| Compound | Space group | Case | Method | Remark | Result |
|---|---|---|---|---|---|
| nickel niobate | P4$_2$/mnm, No. 136 | - | r²SCAN+U+rVV10 | - | heat of formation -2.60 eV per atom |
| In$_2$GeTe | I-42d, No. 122 | - | HSEsol | - | volume per atom 31.6 Å^3/atom |
| HAs$_3$O$_6$ | P2$_1$/c, No. 14 | - | hybrid DFT (HSE06) | - | calculated minimum direct band gap 5.47 eV; calculated electronic band gap E$_g$ with SOC included 5.46 eV; mass density 3.34 g/cm³; formation energy with respect to competing phases -18 meV per atom |
| Fe12Rh | R-3 | (21-31) surface | DFT (r2SCAN) | - | surface energy per unit area 2.55 J/m^2 |
| Zr$_3$IrN | Cmcm, No. 63 | (130) facet | BEEF-vdW, on RPBE's structures | - | BEEF-vdW hydrogen adsorption energy E$_{ads}$ -0.98 eV |
| Sm$_3$AgSiS$_7$ | P6$_3$, No. 173 | - | hybrid DFT (HSE06) | 4f levels left out | calculated energy gap 2.62 eV |
| Ba5ScO6 | C2/m | (131) surface | DFT (r2SCAN) | - | WF 2.55 eV |
| CaAg$_3$In$_2$ | C2/m, No. 12 | - | DFT (r2SCAN) | - | volume per atom 22.0 Å^3/atom |
| Sc$_3$Cu$_2$Ga | P4/mmm, No. 123 | - | DFT (r2SCAN) | - | mass density 5.23 g/cm³; formation energy with respect to competing phases 13 meV per atom; E$_{coh}$ 4.19 eV per atom; density of states at the Fermi energy 0.63 per eV per atom |
| Sn5O2(PO4)2 | P-1 | - | hybrid DFT (HSE06) | - | calculated energy gap 3.54 eV |
| 8H-SiC | P63mc | - | G₀W₀@r²SCAN | - | minimum vertical band gap from one-shot GW with spin-orbit coupling 4.21 eV; calculated minimum direct gap minus fundamental gap from G0W0 with spin-orbit coupling 1.19 eV |
| MgTa2Pd9 | I4/mmm | - | DFT (r2SCAN) | - | net magnetization 0.00 μB/atom |
| Zn5Se4S | R3m | (01-120) surface | band alignment in G0W0 (on r²SCAN's bands) | - | IP (G0W0) 6.88 eV; depth of the G0W0 quasiparticle conduction band edge below the vacuum level 4.07 eV; CBM energy above the H⁺/H₂ redox level at pH 7 (G₀W₀) -0.05 eV; G0W0 driving force for oxygen evolution at pH 7 1.62 eV; G₀W₀ minimum band-edge margin for overall water splitting at neutral pH on the lowest-energy surface -0.05 eV |
| Cs3Hg4 | C2/m | (10-1) surface | r²SCAN+rVV10 | - | surface energy per unit area 0.24 J/m^2 |
| Sr$_3$Zr$_2$O$_7$ | I4/mmm, No. 139 | - | a calculation of effective masses (r²SCAN on HSE06's structure, without spin-orbit coupling) | - | minimum directional electron effective mass 0.38 m₀; maximum directional electron effective mass 45.46 m₀; m*$_{DOS}$,e 1.08 m₀; vertical energy gap from the conduction band edge to the next band up 0.20 eV; smallest splitting between the lowest and next conduction bands near the conduction band minimum 0.15 eV; absolute CBM offset between spin channels 0.00 eV |
| pyrochlore La2Hf2O7 | Fd-3m | interstitial Na | the study of a defect (r²SCAN, against HSE06's band edges) | - | defect formation energy E$_f$ (E$_F$ at midgap, most favorable chemical potentials) 0.54 eV; E$_f$(Na_i) at E$_F$ = E$_{VBM}$ + E$_g$/2 with μ_Na at its elemental value 0.54 eV |